DFT results

clean (1-102)-oriented α-Al2O3 surface, surface Al atom (bonded to 6 O; 1.7 Å below the surface's top heavy atom; one of 10 alike) by r2SCAN ΔSCF on r2SCAN+rVV10 geometries (remark: its calibration, in a metal, may not carry over) → Al 2p3/2 core ionization energy (vacuum-level reference, calibrated using one measured peak) 79.37 eV